a-InGaO (In:Ga = 1:2), O atom (bonded to 1 In and 2 Ga; 3.16 Å from the defect) at interstitial H (charge +1; as a hydroxyl; nearest metals Ga at 2.4 Å, In at 2.6 Å, In at 2.7 Å, In at 2.9 Å and Ga at 3.1 Å) | DFT (r2SCAN) (remark: such values missed their lab check; a learned potential made the glass) | electric quadrupole coupling constant C_Q of the O-17 nucleus 3.51 MHz | EFG asymmetry parameter η 0.12
SiH2CH3 adsorbed on Si-terminated NbSi2(10-12) precovered with 16.9 Nb per nm², in-plane cell area 1.53 nm² | rev-vdW-DF2 (remark: this method missed its lab check on clean surfaces; the surface itself rearranges; the layer rearranges into a lower form than its reference; an adsorbed state may be short-lived; the layer is metastable) | E_f [CH4(g)/SiH4(g)/H2(g) reference] -2.02 eV | weakening of adsorption relative to the clean surface (positive if weaker) -1.17 eV